HSE06 gives hexagonal MgY$_{2}$N in No. 194 (remark: doubtful: it includes the strain energy of another functional's geometry) an energy of formation of -0.9 eV/atom.
PBEsol gives Ba3SrO4 in Cmmm an energy of formation of -2.6 eV/atom.